Calculated properties

When diffusion of interstitial boron in Mo₂C (dimolybdenum carbide) (Pbcn) is calculated with RPBE on rescaled r2SCAN geometries (remark: not checked against measurements), the classical migration barrier in the [001] direction (no zero-point correction) is 2.14 eV and the ZPE-corrected migration barrier in the [001] direction (ZPE from r2SCAN) is 2.10 eV. When diffusion of interstitial fluorine in N₆Ta₅ (P6₃/mcm) is calculated with r2SCAN+rVV10 on rescaled r2SCAN geometries (remark: not checked against measurements; the real crystal is probably full of vacancies, unlike this ideal one), the classical migration barrier in the [001] direction (no zero-point correction) is 2.51 eV and the ZPE-corrected migration barrier in the [001] direction (ZPE from r2SCAN) is 2.54 eV.